DD-PBE0 on HSE06 geometries run on monoclinic hafnia, W(Hf)–S(O) complex, charge 0, spin 1, on the O site with 3 Hf at a mean 2.08 Å, about C1 symmetry, nucleus: Hf with 7 O at 2.04 to 2.25 Å, 3.34 Å from the atom with the most spin (remark: hardly checked against measurements for such a metal; the isotropic part lacks core polarization) finished: isotropic hyperfine coupling constant of ¹⁷⁷Hf = 8.93 MHz, ¹⁷⁷Hf anisotropic hyperfine parameter b (A∥ = a + 2b) = -0.26 MHz